formula; symmetry; case; method; remark; result
PdAu3Sn6; P3m1; -; LDA; doubtful: the average over energy may be far from the value at the Fermi level itself, and can even change the other way; electronic density of states near the Fermi level (within about 0.2 eV) 0.417 states/eV per atom
Mn2Mo2Cr3Ru; Pmmm; -; LDA; -; "electronic density of states near the Fermi level (within about 0.2 eV) 1.136 states/eV per atom; spin polarization around the Fermi energy 19.17 %; max. atomic spin moment m_s 2.478 μB"
Zr3O; P6322; +1% biaxial strain in the (0001) plane; revTPSS; -; electronic density of states near the Fermi level (within about 0.2 eV) 0.702 states/eV per atom
1T-tantalum ditelluride; P-3m1; -; r²SCAN+rVV10; -; "electronic density of states near the Fermi level (within about 0.2 eV) 0.575 states/eV per atom; mean Fermi speed 5.204 10⁵ m/s"
SrTiH4; R-3m; -; optB88-vdW; -; electronic density of states near the Fermi level (within about 0.2 eV) 0.385 states/eV per atom
HfNbF6; Fm-3m; -; PBEsol; -; electronic density of states near the Fermi level (within about 0.2 eV) 1.223 states/eV per atom
Zr2Zn3Al3; Pmmm; +1.5% biaxial strain in the (100) plane, other dimensions held; r2SCAN; -; "electronic density of states near the Fermi level (within about 0.2 eV) 0.287 states/eV per atom; energy relative to the unstrained structure 5.881 meV/atom; direction-averaged in-plane stress σ_ip (positive for tension) 3.769 GPa"
WVS2Se2; P-6m2; -; LDA; -; "electronic density of states near the Fermi level (within about 0.2 eV) 0.570 states/eV per atom; spin polarization around the Fermi energy -19.52 %; max. atomic spin moment m_s 0.388 μB"
TaPt; Pm-3m; on the lattice of TaCo; mBEEF; -; "electronic density of states near the Fermi level (within about 0.2 eV) 1.103 states/eV per atom; mean Fermi speed 5.791 10⁵ m/s"
WNi7; Fm-3m; +1.6% uniaxial strain along [111]; PBEsol; -; "electronic density of states near the Fermi level (within about 0.2 eV) 1.149 states/eV per atom; energy relative to the unstrained structure 3.184 meV/atom; longitudinal stress in uniaxial tension (+) or compression (−) 5.703 GPa"
NiZn7; Fm-3m; -2.4% biaxial strain in the (111) plane; LDA; -; electronic density of states near the Fermi level (within about 0.2 eV) 0.279 states/eV per atom
HfV2N2; Immm; on the lattice of HfTi2N2; HSE06; -; electronic density of states near the Fermi level (within about 0.2 eV) 0.540 states/eV per atom
Ir2Ni2GeSi; P4mm; -; LDA; -; electronic density of states near the Fermi level (within about 0.2 eV) 0.846 states/eV per atom
Sc2OsPd; P4/mmm; on the lattice of Sc2OsNi; HSEsol; -; "electronic density of states near the Fermi level (within about 0.2 eV) 0.223 states/eV per atom; shear modulus (VRH average) 89.13 GPa; Hill-averaged Young's modulus 232.6 GPa; single-crystal elastic constant C11 334.8 GPa; single-crystal elastic constant C12 139.7 GPa; single-crystal elastic constant C13 128.8 GPa"
Ni3Au; P6_3/mmc; -; r²SCAN+rVV10; -; "electronic density of states near the Fermi level (within about 0.2 eV) 1.171 states/eV per atom; spin polarization around the Fermi energy -73.49 %; max. atomic spin moment m_s 0.710 μB"
Mn2NiGaN; P4/mmm; -; r²SCAN-L; -; "electronic density of states near the Fermi level (within about 0.2 eV) 0.495 states/eV per atom; spin polarization around the Fermi energy -13.23 %; max. atomic spin moment m_s 1.974 μB"
TaCo4Si5; P4/mmm; -; r2SCAN; -; "electronic density of states near the Fermi level (within about 0.2 eV) 0.574 states/eV per atom; shear modulus (VRH average) 50.58 GPa; Hill-averaged Young's modulus 141.4 GPa; single-crystal elastic constant C11 285.6 GPa; single-crystal elastic constant C12 219.4 GPa; single-crystal elastic constant C13 176.4 GPa"
Sc2Rh4GaAl; P4/mmm; -; r2SCAN; -; "electronic density of states near the Fermi level (within about 0.2 eV) 0.120 states/eV per atom; shear modulus (VRH average) 93.48 GPa; Hill-averaged Young's modulus 239.1 GPa; single-crystal elastic constant C11 302.9 GPa; single-crystal elastic constant C12 122.4 GPa; single-crystal elastic constant C13 115.6 GPa"
ZrWTi3C5; R3m; -; PBEsol; -; electronic density of states near the Fermi level (within about 0.2 eV) 0.265 states/eV per atom
InBi (indium bismuthide); P4/mmm; at 1 GPa; LDA; -; electronic density of states near the Fermi level (within about 0.2 eV) 0.580 states/eV per atom
Ru2AgCu5; P3m1; -; MS-B86bl; -; electronic density of states near the Fermi level (within about 0.2 eV) 0.762 states/eV per atom
W6S3O; Amm2; -; rVV10; -; electronic density of states near the Fermi level (within about 0.2 eV) 0.752 states/eV per atom
CuAsSe4; C2/m; -; AM05; -; electronic density of states near the Fermi level (within about 0.2 eV) 0.503 states/eV per atom
Pb5Bi2OSe; P4/mmm; -; SG4; -; "electronic density of states near the Fermi level (within about 0.2 eV) 0.246 states/eV per atom; shear modulus (VRH average) 16.46 GPa; Hill-averaged Young's modulus 44.68 GPa; single-crystal elastic constant C11 86.14 GPa; single-crystal elastic constant C12 31.58 GPa; single-crystal elastic constant C13 31.60 GPa"